Q: What does a mean-field microkinetic model on r²SCAN+rVV10//rev-vdW-DF2 (worse than guessing on published processes) give for thermal ALD of MoSi2 on Si-terminated tetragonal MoSi2(112) from MoH2Cp2, then SiH2I2 (doses: 10 Pa for 2 s then 100 Pa for 10 s, with 5 s purges) (remark: this model missed its lab check; growth from the precursor alone may be false; the model has no sink for the precursor's carbon, so any that stays limits growth; some by-products' volatility is assumed; saturation is unsure, as dense layers rebuild the surface; no growth of MoSi2; that may be false, as this functional puts deposition too far uphill)?
A: The net Mo growth per cycle (100 °C) is 0.00 atoms/nm², the net Si growth per cycle (100 °C) is 0.00 atoms/nm², the net Mo growth per cycle (200 °C) is 0.00 atoms/nm² and the net Si growth per cycle (200 °C) is 0.00 atoms/nm².

Q: What does a mean-field microkinetic model on r²SCAN+rVV10//rev-vdW-DF2 (worse than guessing on published processes) give for thermal ALD of Mo2N on Mo/N-terminated β-Mo2N(001) from MoO2Br2, then NH3 (doses: 10 Pa for 2 s then 100 Pa for 10 s, with 5 s purges) (remark: this model missed its lab check; the model lacks some of a nitride's states, so a lack of growth may be false; saturation is unsure, as dense layers rebuild the surface; no growth of Mo2N; that may be false, as this functional puts deposition too far uphill)?
A: The net Mo growth per cycle (100 °C) is 0.00 atoms/nm², the net N growth per cycle (100 °C) is 0.00 atoms/nm², the net Mo growth per cycle (200 °C) is 0.00 atoms/nm², the net N growth per cycle (200 °C) is 0.00 atoms/nm², the net Mo growth per cycle (300 °C) is 0.00 atoms/nm² and the net N growth per cycle (300 °C) is 0.00 atoms/nm².

Task: estimate the result of a mean-field microkinetic model on optB88-vdW//rev-vdW-DF2 (worse than guessing on published processes) for Mo grown on Mo(110) by thermal ALD with MoCp2Cl2 as the precursor and O2 as the co-reactant (doses: 10 Pa for 2 s then 100 Pa for 10 s, with 5 s purges) (remark: this model missed its lab check; the precursor already loosens a ligand as it lands; the model has no sink for the precursor's carbon, so any that stays limits growth; saturation is unsure, as dense layers rebuild the surface; no growth of Mo, with solid MoO2 favoured; that may be false, as this functional puts deposition too far uphill).
Answer: net Mo growth per cycle (300 °C) 0.00 atoms/nm² and net Mo growth per cycle (400 °C) 0.00 atoms/nm²

Q: What does a mean-field microkinetic model on optB88-vdW//rev-vdW-DF2 (worse than guessing on published processes) give for thermal ALD of Mo5Si3 from the heteroleptic molybdenum precursor Mo((CH3)3CN)2(N(CH3)2)2 and the co-reactant SiH3CH3 on Si-terminated Mo5Si3(110) (doses: 10 Pa for 2 s then 100 Pa for 10 s, with 5 s purges) (remark: this model missed its lab check; growth from the precursor alone may be false; the model has no sink for the precursor's carbon, so any that stays limits growth; no growth of Mo5Si3, with solid SiC favoured; that may be false, as this functional puts deposition too far uphill; not yet steady)?
A: The net Mo growth per cycle (300 °C) is 0.019 atoms/nm² and the net Si growth per cycle (300 °C) is 0.039 atoms/nm².